Calculated properties

At the LDA level, WReTe4 (space group P-6m2) (at 1.5 GPa) shows a N(E) within ~0.2 eV of E_F of 0.589 states/eV per atom.